interstitial C near the interface of SiO2 with the ±c faces of 4H-SiC, 0.9 Å into the amorphous SiO2 from interface 1, the Si face, (0001), of 4H-SiC against SiO2, bonded to 1 C + 1 O + 1 Si at charge +2, bonded to 1 C + 2 Si at charge -2 by HISS (remark: one site in one model; shallow levels aren't counted; the defect moves or rebonds away from this site) => stable charge state in the p-type limit (EF at the top of the 4H-SiC valence band) 2 e, equilibrium charge state at EF = EC in 4H-SiC -2 e